Simulation summary

SnRuLu (P4/nmm) by rev-vdW-DF2 -> formation energy per atom -0.42 eV atom⁻¹